First-principles data

Crystal & Space group & Case & Method & Volume [Å³/atom] \\
\hline
ordered Mo0.5W0.5TeSe & P3m1, No. 156 & (1+1) SL & DFT-LDA & 22 \\
Al4P3As & Amm2 & - & PET-OMat-S (machine-learned potential) & 22 \\